BrI (Cmcm), -3% biaxial strain in the (001) plane by HSE06+D3 (remark: doubtful) -> harmonic average of the effective mass of holes over crystal directions 1.435 m0